Cs2BaZn2Se4 in C2/m by BEEF-vdW (remark: doubtful) → orientationally averaged effective hole mass (harmonic average) 1.056 m0
HgTlN3O6 in R3 by mTASK (remark: doubtful) → orientationally averaged effective hole mass (harmonic average) 1.367 m0
B-type yttrium oxide by r²SCAN → orientationally averaged effective hole mass (harmonic average) 1.357 m0
zinc-blende magnesium selenide, +3.38% shear strain between [001] and [110] by PBEsol+D3(BJ) → orientationally averaged effective hole mass (harmonic average) 0.510 m0, energy relative to the unstrained structure 1.971 meV per atom, shear stress 0.737 GPa
ordered Mg0.4Cd0.2Zn0.4Se in I-4m2, +3.6% uniaxial strain along [100] by r²SCAN → orientationally averaged effective hole mass (harmonic average) 0.430 m0, energy relative to the unstrained structure 5.640 meV per atom, applied uniaxial stress (σ > 0 for tension) 2.005 GPa
Hg3PI3 in Pm, on the lattice of Hg3AsI3 by TASK → orientationally averaged effective hole mass (harmonic average) 0.547 m0
HfSn4Se10 in P-3m1, +1.5% biaxial strain in the (0001) plane by r2SCAN+D3(BJ) → orientationally averaged effective hole mass (harmonic average) 0.704 m0, energy relative to the unstrained structure 4.656 meV per atom, mean in-plane stress σ∥ (positive = tensile) 1.901 GPa
NaRhS2 in R-3m by r²SCAN → orientationally averaged effective hole mass (harmonic average) 1.394 m0